Calculated properties

Formula; Space group; Method; Remark; Highest zone-center phonon frequency [cm-1]
zinc metasilicate (ZnSiO₃); No. 2; HSE; without LO-TO splitting; 977
Pt2SSe; P-4m2; PET-OMAD-S (machine-learned potential); without LO-TO splitting; 417